{"formula": "gaseous SiCl2(NHMe2)", "case": "name: dichloro(dimethylamine)silicon", "xc": "ωB97M-V//ωB97X-D3(BJ)", "Si 3p contribution to the orbital occupied by the extra electron in the fragmented anion [%]": 88, "Cl 3p contribution to the orbital occupied by the extra electron in the fragmented anion [%]": 8, "square root of the mean-square radius of the fragmented anion's excess-electron orbital [Å]": 1.9}
{"formula": "gaseous SiH2(NHMe2)", "case": "name: (dimethylamine)dihydridosilicon", "xc": "ωB97M-V//ωB97X-D3(BJ)", "remark": "the ion is at best metastable", "Si 3p contribution to the orbital occupied by the extra electron in the fragmented anion [%]": 99, "square root of the mean-square radius of the fragmented anion's excess-electron orbital [Å]": 2.0}